Calculations on TlLaO3 (#185) with r2SCAN meta-GGA yield a volumetric mass density of 7.83 g/cm3, a decomposition energy ΔEd (compound minus competing phases) of -33 meV per atom and an E_coh of 5.19 eV/atom.